* Sc2Te5O13 (P-1): r2SCAN+rVV10 isochoric specific heat at 298 K 0.414 J/(g K)
* Ag2MnSnS4 (I-42m): r2SCAN isochoric specific heat at 298 K 0.357 J/(g K)
* silicon diselenide (P2₁/c, #14): r2SCAN+rVV10 isochoric specific heat at 298 K 0.355 J/(g K)
* MgZn₂TeO₆ (C2/c, #15): r2SCAN isochoric specific heat at 298 K 0.492 J/(g K)
* KAs₄O₆(N₃) (P6/mmm, #191): r2SCAN isochoric specific heat at 298 K 0.544 J/(g K)
* TcO2 (P21/c): r2SCAN isochoric specific heat at 298 K 0.415 J/(g K)
* rock-salt strontium polonide: r2SCAN+rVV10 isochoric specific heat at 298 K 0.166 J/(g K)
* Sr₂BiGaS₅ (Cmc2₁, #36): r2SCAN+rVV10 isochoric specific heat at 298 K 0.340 J/(g K)
* MnB₂S₄O₁₆ (P2₁/c, #14): r2SCAN+U isochoric specific heat at 298 K 0.720 J/(g K)
* AgBiOSe (P4/nmm, #129): r2SCAN isochoric specific heat at 298 K 0.226 J/(g K)
* Y₃O₃S (R-3, #148): r2SCAN isochoric specific heat at 298 K 0.421 J/(g K)
* AgGaGeSe₄ (I-4, #82): r2SCAN+rVV10 isochoric specific heat at 298 K 0.292 J/(g K)